Calculated properties

## Y₂CClF (No. 156)
r2SCAN+rVV10 results
splitting of the top two valence bands: 0.00 eV

## ordered Rb₀.₈Na₀.₂H (No. 166)
r2SCAN meta-GGA results
splitting of the top two valence bands: 0.02 eV

## AlHg₂AgSe₄ (No. 121)
r2SCAN+rVV10 results
splitting of the top two valence bands: 0.00 eV

## Au₃FrSe₂ (No. 164)
r2SCAN+rVV10 results
splitting of the top two valence bands: 0.00 eV

## Ta₂OTe₄Br₁₀ (No. 2)
r2SCAN+rVV10 results
splitting of the top two valence bands: 0.17 eV

## K3TaSe4 (Pnma)
r2SCAN+rVV10 results
splitting of the top two valence bands: 0.09 eV

## K2TlGaBr4 (P2/m)
r2SCAN+rVV10 results
splitting of the top two valence bands: 0.04 eV

## SmNaSe₂ (No. 166)
r2SCAN+rVV10 results
splitting of the top two valence bands: 0.00 eV

## TaCu₃TeSe₃ (No. 160)
r2SCAN meta-GGA results
splitting of the top two valence bands: 0.00 eV

## Ga₂CuAgO₄ (No. 187)
r2SCAN meta-GGA results
splitting of the top two valence bands: 0.84 eV

## TaAgCs₂S₄ (No. 70)
r2SCAN+rVV10 results
splitting of the top two valence bands: 0.00 eV

## CaAsP (Cc)
r2SCAN meta-GGA results
splitting of the top two valence bands: 0.99 eV

## LaNdH2I4 (P-6m2)
r2SCAN+rVV10 results
splitting of the top two valence bands: 0.24 eV

## Ti-umbite (K₂TiSi₃O₉·H₂O)
r2SCAN meta-GGA results
splitting of the top two valence bands: 0.00 eV

## BaZrB₂O₆ (No. 167)
r2SCAN meta-GGA results
splitting of the top two valence bands: 0.00 eV

## ThCsS₂F (No. 11)
r2SCAN+rVV10 results
splitting of the top two valence bands: 0.03 eV

## CH8N3O4PS (C2/c)
r2SCAN+rVV10 results
splitting of the top two valence bands: 0.00 eV

## TlLiO (No. 166)
r2SCAN+rVV10 results
splitting of the top two valence bands: 0.51 eV

## Zn₂MgN₂ (No. 164)
r2SCAN meta-GGA results
splitting of the top two valence bands: 0.00 eV

## ordered Ba₀.₅Sr₀.₅V₂N₄ (No. 162)
r2SCAN meta-GGA results
splitting of the top two valence bands: 0.29 eV

## C₃H₄LiN₇O (No. 2)
r2SCAN+rVV10 results
splitting of the top two valence bands: 0.00 eV

## SnSr₂S₃ (No. 15)
r2SCAN+rVV10 results
splitting of the top two valence bands: 0.00 eV

## Cs₆Cl₅F (No. 12)
r2SCAN+rVV10 results
splitting of the top two valence bands: 0.00 eV

## AgSbSeS (No. 160)
r2SCAN+rVV10 results
splitting of the top two valence bands: 0.00 eV

## ScLaSrO₄ (No. 36)
r2SCAN meta-GGA results
splitting of the top two valence bands: 0.04 eV

## Bi₃Se₂S₂Cl (No. 12)
r2SCAN+rVV10 results
splitting of the top two valence bands: 0.79 eV

## InLaS₃ (No. 11)
r2SCAN meta-GGA results
splitting of the top two valence bands: 0.27 eV

## C₁₂H₂₆Cl₂N₂O₂ (No. 2)
r2SCAN+rVV10 results
splitting of the top two valence bands: 0.01 eV

## K3SbTe3 (P213)
r2SCAN+rVV10 results
splitting of the top two valence bands: 0.00 eV

## BaSb (No. 189)
r2SCAN+rVV10 results
splitting of the top two valence bands: 0.00 eV

## SOBr₂ (No. 29)
r2SCAN+rVV10 results
splitting of the top two valence bands: 0.00 eV

## SnAu₂BaS₄ (No. 20)
r2SCAN+rVV10 results
splitting of the top two valence bands: 0.71 eV